Cu$_2$TlAlS$_4$ in I-42m, #121 / r2SCAN / crystal density: 5.003 g/cc / average nearest-neighbor distance: 2.318 Å / a-axis length: 5.489 Å / unit-cell edge length c: 10.72 Å / avg. NN distance at the Tl site (4 neighbors): 2.580 Å
Ta$_2$PdAu$_3$ in P4mm, #99 / MACE-MPA-0 (machine-learned potential) / formation energy per atom: -0.15 eV atom⁻¹
HgSiF$_6$ in R-3, #148 / AM05 / atomic volume: 12.2 Å³ per atom
Hg2InAlI4 in P1, +1.5% biaxial strain in the (001) plane / PBEsol / a-axis length: 6.826 Å / unit cell dimension b: 6.937 Å / unit-cell edge length c: 7.286 Å / crystal density: 5.812 g/cc / average nearest-neighbor distance: 2.749 Å / shortest Al nearest-neighbour distance: 2.536 Å
Pt2B in Fm-3m / RPA@r²SCAN / formation energy per atom: -0.15 eV atom⁻¹
SrRh$_2$B$_2$N in I4/mmm, #139, under 5 GPa pressure / r2SCAN / volumetric strain: -2.503 %
Co$_4$N in Pm-3m, #221, (001)-plane biaxial strain: +0.8% / LDA / magnetization M: 1.20 μB per atom
ordered MoGe$_{0.4}$Si$_{0.6}$ in P4/mmm, #123 / r2SCAN / crystal density: 8.198 g/cc / average nearest-neighbor distance: 2.635 Å / a-axis length: 3.073 Å / unit-cell edge length c: 15.21 Å / avg. 1NN shell distance (Mo site): 2.810 Å
Nb$_5$WC$_3$N$_3$ in P3m1, #156 / PET-OMAD-S (machine-learned potential) / B$_0$: 306 GPa
Ta$_2$TiC$_3$ in I4/mmm, #139 / LDA / average DOS within approximately ±0.2 eV of the Fermi level: 0.324 states/eV per atom
TiTe in Pnma, #62 / r2SCAN / average DOS within approximately ±0.2 eV of the Fermi level: 0.663 states/eV per atom
TaVC in P31m, #157 / r²SCAN+SOC / atomic volume: 12.3 Å³ per atom
HgSb$_2$Se$_2$Cl$_2$ in C2/m, #12, (001)-plane biaxial strain: +2.4% / PBEsol (remark: without LO-TO splitting) / ω$_{max}$(Γ): 201 cm-1
Ga$_7$P$_2$N$_4$Sb in R3m, #160 / MACE-MPA-0 (machine-learned potential) / lowest optical phonon frequency at Γ (imaginary shown as negative): 21.05 cm-1
TaWGeSi$_3$ in P4mm, #99, (100)-plane biaxial strain: -0.8% / rev-vdW-DF2 / average DOS within approximately ±0.2 eV of the Fermi level: 0.223 states/eV per atom
ordered InP$_{0.75}$Sb$_{0.25}$ in R3m, #160 / LC-ωPBE / theoretical E$_g$ (direct): 4.103 eV
Rb$_2$CsNbS$_4$ in I-42m, #121 / SG4 / lowest optical phonon frequency at Γ (imaginary shown as negative): 21.55 cm-1 / ⟨ε$_∞$⟩: 3.092 / orientationally averaged refractive index in the long-wavelength limit: 1.758 / extraordinary minus ordinary refractive index: -0.052
Ba$_2$ZnH$_6$ in P-3m1, #164 / PBEsol / harmonic average of the effective mass of holes over crystal directions: 0.502 m₀ / Voigt–Reuss–Hill shear modulus: 34.70 GPa / isotropic Young's modulus in the Voigt–Reuss–Hill (VRH) scheme: 83.03 GPa / C11: 105.1 GPa / C12: 21.71 GPa
Ba2ZnCd in P4/mmm / HSE06 / lowest optical phonon frequency at Γ (imaginary shown as negative): 33.42 cm-1
TaPt$_5$ in Cmmm, #65, under 2 GPa pressure / r²SCAN+SOC / average DOS within approximately ±0.2 eV of the Fermi level: 0.682 states/eV per atom
ScAlN2 in Pmmn, +3% uniaxial strain along [100], other dimensions held / BLYP / E$_{strain}$: 12.72 meV/atom / σ (uniaxial, tension positive): 13.01 GPa
Pb$_4$ZnCuO$_6$ in C2/m, #12 / r2SCAN / avg. NN distance at the Pb site (7 neighbors): 2.665 Å
double perovskite Ba$_2$ScNbO$_6$ in Fm-3m, #225 / MACE-MPA-0 (machine-learned potential) / lowest optical phonon frequency at Γ (imaginary shown as negative): 95.06 cm-1
BeCd$_2$HgTe$_4$ in I-42m, #121 / PBEsol / conduction-band effective mass: 0.07 m₀
rocksalt AgCl, [111] axis strained uniaxially by +0.8% / PBEsol / lowest optical phonon frequency at Γ (imaginary shown as negative): 114.5 cm-1 / ⟨ε$_∞$⟩: 5.521 / orientationally averaged refractive index in the long-wavelength limit: 2.350 / extraordinary minus ordinary refractive index: 0.010 [measured: unstrained AgCl (Fm-3m): electronic permittivity 4 (table mostly at 300 K); unstrained AgCl (cubic, Fm-3m): refractive index 2.071 (293 K)]
ordered MgGe$_{0.5}$Si$_{0.5}$N$_2$ in I-4, #82 / PBEsol / C33: 183.6 GPa / C44: 149.8 GPa / ν$_{VRH}$: 0.279 / polycrystalline longitudinal sound velocity: 8.604 km s⁻¹ / S-wave velocity of the polycrystalline material: 4.767 km s⁻¹ / θ$_D$ from elastic constants: 707.1 K
Y$_2$Ni$_2$Cu in Immm, #71 / PBEsol / atomic volume: 17.3 Å³ per atom
ordered NiTe$_{0.25}$S$_{0.75}$ in Pm, #6, [100] axis strained uniaxially by -0.75% / rVV10 / atomic volume: 17.9 Å³ per atom
K$_2$PdPt$_2$Te$_4$ in Fmmm, #69 / HLE17 / theoretical energy gap: 0.69 eV
BeZnTe$_2$ in P-4m2, #115, [110] axis strained uniaxially by +1.6% / PBEsol / atomic volume: 25.1 Å³ per atom
Y2LuFeO in P4/mmm, at 15 GPa / PBEsol / average DOS within approximately ±0.2 eV of the Fermi level: 1.020 states/eV per atom / spin polarization around the Fermi energy: -11.58 % / maximum site-projected spin moment: 2.227 μB
Ir$_2$PdGe$_3$ in P4/mmm, #123 / HSE06 (remark: doubtful: it includes the strain energy of another functional's geometry) / formation energy per atom: -0.13 eV atom⁻¹